Calculated properties

When calcium copper fluoride (CaCu2F8) (I422, tetragonal) is calculated with r²SCAN, the principal EFG component V_zz at the Ca site is 0.35 ×10²¹ V/m², the quadrupole asymmetry parameter for calcium is 0.02, the Ca quadrupolar coupling magnitude is 0.344 MHz, the highest-frequency Ca NQR line is 0.074 MHz, the principal EFG component V_zz at the Cu site is -24.2 ×10²¹ V/m² and the quadrupole asymmetry parameter for copper is 0.03.
We ran r2SCAN+rVV10 on Sr6RhIr (Amm2) and found that its principal EFG component V_zz at the Rh site is -2.04 ×10²¹ V/m² and its quadrupole asymmetry parameter for rhodium is 0.56.
When FeZnAl2 intermetallic (P4/mmm, tetragonal) is calculated with r²SCAN, the principal EFG component V_zz at the Fe site is 0.82 ×10²¹ V/m², the quadrupole asymmetry parameter for iron is 0.00, the principal EFG component V_zz at the Zn site is -3.32 ×10²¹ V/m², the quadrupole asymmetry parameter for zinc is 0.00, the Zn quadrupolar coupling magnitude is 9.80 MHz and the highest-frequency Zn NQR line is 2.94 MHz.
When TiMn2Rh3 (Cmmm) is calculated with r²SCAN, the principal EFG component V_zz at the Ti site is 0.33 ×10²¹ V/m², the quadrupole asymmetry parameter for titanium is 0.31, the Ti quadrupolar coupling magnitude is 1.97 MHz and the highest-frequency Ti NQR line is 0.418 MHz.
When silver zinc indium sulfide (AgZn2InS4) (I-42m, tetragonal) is calculated with r²SCAN, the principal EFG component V_zz at the In site is -5.31 ×10²¹ V/m², the quadrupole asymmetry parameter for indium is 0.00, the In quadrupolar coupling magnitude is 99.1 MHz, the highest-frequency In NQR line is 16.5 MHz, the principal EFG component V_zz at the S site is -5.49 ×10²¹ V/m² and the quadrupole asymmetry parameter for sulfur is 0.78.
When CaPdSn3 (I4mm) is calculated with r²SCAN, the principal EFG component V_zz at the Ca site is 1.03 ×10²¹ V/m², the quadrupole asymmetry parameter for calcium is 0.00, the Ca quadrupolar coupling magnitude is 1.01 MHz, the highest-frequency Ca NQR line is 0.217 MHz, the principal EFG component V_zz at the Pd site is -3.23 ×10²¹ V/m² and the quadrupole asymmetry parameter for palladium is 0.00.
We ran r²SCAN on MnZn5 intermetallic (Amm2, orthorhombic) and found that its principal EFG component V_zz at the Mn site is -3.25 ×10²¹ V/m², its quadrupole asymmetry parameter for manganese is 0.32, its Mn quadrupolar coupling magnitude is 25.9 MHz and its highest-frequency Mn NQR line is 7.62 MHz.
When ZrVFe intermetallic (Imma, orthorhombic) is calculated with r²SCAN, the principal EFG component V_zz at the Zr site is 1.93 ×10²¹ V/m², the quadrupole asymmetry parameter for zirconium is 0.41, the Zr quadrupolar coupling magnitude is 8.19 MHz, the highest-frequency Zr NQR line is 2.38 MHz, the principal EFG component V_zz at the V site is -1.55 ×10²¹ V/m² and the quadrupole asymmetry parameter for vanadium is 0.05.
When calcium silver fluoride (Ca4Ag3F12) (Im-3, cubic) is calculated with r²SCAN, the principal EFG component V_zz at the F site is 4.63 ×10²¹ V/m² and the quadrupole asymmetry parameter for fluorine is 0.48.
We ran r2SCAN+rVV10 on Na2Cu2UTe4 (C2/m) and found that its principal EFG component V_zz at the Na site is 0.37 ×10²¹ V/m², its quadrupole asymmetry parameter for sodium is 0.56, its Na quadrupolar coupling magnitude is 0.921 MHz, its highest-frequency Na NQR line is 0.484 MHz, its principal EFG component V_zz at the Cu site is 1.49 ×10²¹ V/m² and its quadrupole asymmetry parameter for copper is 0.86.
We ran r2SCAN+rVV10 on potassium silver zirconium selenide (KAgZrSe3) (Cmcm, orthorhombic) and found that its principal EFG component V_zz at the K site is 0.77 ×10²¹ V/m², its quadrupole asymmetry parameter for potassium is 0.76, its K quadrupolar coupling magnitude is 1.12 MHz, its highest-frequency K NQR line is 0.612 MHz, its principal EFG component V_zz at the Ag site is -2.19 ×10²¹ V/m² and its quadrupole asymmetry parameter for silver is 0.78.
When Ba2Au4Ga3Ge (P-4m2) is calculated with r²SCAN, the principal EFG component V_zz at the Ba site is -1.15 ×10²¹ V/m², the quadrupole asymmetry parameter for barium is 0.76, the Ba quadrupolar coupling magnitude is 6.57 MHz, the highest-frequency Ba NQR line is 3.59 MHz, the principal EFG component V_zz at the Ge site is -7.33 ×10²¹ V/m² and the quadrupole asymmetry parameter for germanium is 0.00.
When Y3As2S (P-3m1) is calculated with r²SCAN, the principal EFG component V_zz at the As site is 1.26 ×10²¹ V/m², the quadrupole asymmetry parameter for arsenic is 0.00, the As quadrupolar coupling magnitude is 9.51 MHz, the highest-frequency As NQR line is 4.76 MHz, the principal EFG component V_zz at the S site is -1.55 ×10²¹ V/m² and the quadrupole asymmetry parameter for sulfur is 0.00.
We ran r²SCAN on lanthanum zinc germanide (La3Zn3Ge2) (Cmcm, orthorhombic) and found that its principal EFG component V_zz at the Ge site is 4.88 ×10²¹ V/m², its quadrupole asymmetry parameter for germanium is 0.96, its Ge quadrupolar coupling magnitude is 23.1 MHz and its highest-frequency Ge NQR line is 3.55 MHz.
When Ta6W5Rh intermetallic (Immm, orthorhombic) is calculated with r²SCAN, the principal EFG component V_zz at the Rh site is 1.49 ×10²¹ V/m² and the quadrupole asymmetry parameter for rhodium is 0.15.
When ScZrCu (C2/m) is calculated with r²SCAN, the principal EFG component V_zz at the Sc site is -0.92 ×10²¹ V/m², the quadrupole asymmetry parameter for scandium is 0.69, the Sc quadrupolar coupling magnitude is 4.91 MHz, the highest-frequency Sc NQR line is 0.999 MHz, the principal EFG component V_zz at the Zr site is 3.16 ×10²¹ V/m² and the quadrupole asymmetry parameter for zirconium is 0.12.